Computed values

Crystal	Space group	System	Theory	Remark	Result	experiment
trigonal Nb2Co4Pt3	P-3m1, no. 164	-	BEEF-vdW	-	net magnetic moment μ 0.47 μB/atom	-
tetragonal Sn2Cd2SeTe3	I4/mmm, no. 139	-	PET-MAD-S 1.6 (machine-learned potential)	-	mean atomic volume 28.9 Å³/atom	-
Sr2RhFeSi2	P-4m2	-	SevenNet-l3i5 (machine-learned potential)	-	bulk modulus K 12 GPa	-
C6H4FNO	P21	-	GAM	doubtful: it includes the strain energy of another functional's geometry	E_f -0.19 eV/atom	-
orthorhombic CsKNb2O6	Amm2, no. 38	-	GGA-PBEsol	-	static dielectric constant 81.3	-
tetragonal ordered ZnSe0.2Te0.8	I-4, no. 82	-	GGA-PBEsol	-	bulk modulus K 53 GPa	-
tetragonal LuB2C2	P4/mbm, no. 127	shear strain of +4.5% between the [110] and [001] directions	r²SCAN	-	⟨dNN⟩ 1.725 Å; d_min(Lu–first shell) 2.577 Å; maximum first-shell bond length around lutetium 2.744 Å	-
monoclinic MnFeCo2Pd6	P2_1/m, no. 11	same cell size and shape as MnFeCo2Ni6	HISS	-	density of states N(E) averaged over approximately EF ± 0.4 eV 0.246 states/eV per atom; near-EF spin polarization -42.14 %; highest spin moment of any atom 4.041 μ_B	-
monoclinic Nb2VSiGe5	C2, no. 5	-	MVS	-	density of states N(E) averaged over approximately EF ± 0.2 eV 0.410 states/eV per atom	-
chalcopyrite AgInS2	I-42d	-1% uniaxial strain along [110]	GGA-PBEsol	doubtful: the gap is so narrow that the bands may be inverted	hole conductivity effective mass (directional harmonic mean) 0.148 m_0	-
monoclinic MoO2	C2/m, no. 12	-	r²SCAN	-	density ρ 5.788 g/cm3; ⟨dNN⟩ 1.997 Å; lattice parameter along the a axis 14.46 Å; lattice constant b 3.194 Å; lattice constant c 4.770 Å; conventional unit cell angle β 91.89 °	MoO2 (rutile-type): density 6.47 g/cm³
trigonal Ge3SeTe2	P3m1, no. 156	-	r²SCAN	-	mean atomic volume 26.4 Å³/atom	-
trigonal Ag8CuSn3	P3m1, no. 156	at p = 2 GPa	M06-SX	doubtful	density of states N(E) averaged over approximately EF ± 0.4 eV 0.206 states/eV per atom	-
orthorhombic Pb3SnS4	Cmmm, no. 65	-	PET-OMat-S (machine-learned potential)	-	mean atomic volume 26.5 Å³/atom	-
LuCu6Se8	Fm-3m	-	PET-OMat-S (machine-learned potential)	-	E_f -0.27 eV/atom	-
trigonal Ni2CoIn2	P3m1, no. 156	-	PET-OMat-S (machine-learned potential)	-	bulk modulus K 107 GPa	-
tetragonal Sc3Au2In	P4/mmm, no. 123	-	HSE06	doubtful: it includes the strain energy of another functional's geometry	E_f -0.73 eV/atom	-
trigonal ZrMoSi2C4	P3m1, no. 156	P3m1 chemical order, 40% hetero-pairs	mBEEF	-	calculated bandgap energy 0.00 eV	-
tetragonal W2Co3Al	P4/mmm, no. 123	same cell size and shape as Ti2Co3Al	vdW-DF-C09	-	net magnetic moment μ 0.56 μB/atom	-
cubic BaMgBiTaO6	F-43m, no. 216	-	MACE-MPA-0 (machine-learned potential)	-	mean atomic volume 13.5 Å³/atom	-
orthorhombic Ta2RhPt	Cmmm, no. 65	-	r²SCAN	-	bulk modulus K 262 GPa	-
tetragonal ordered InP0.5As0.5	P-4m2, no. 115	-	r²SCAN	-	mean atomic volume 27.1 Å³/atom	-
trigonal MgZn3Se3Te	P3m1, no. 156	-	GGA-PBEsol	-	Debye temperature (elastic) 242.0 K	-
Pb3O4	P42/mbc	+2% biaxial strain in the (100) plane, other dimensions held	GGA-PBEsol	doubtful	hole conductivity effective mass (directional harmonic mean) 1.163 m_0	-